crystal, symmetry, method, surface energy [J/m²]
Ti2CrN3 (001) surface, Immm, r²SCAN, 1.3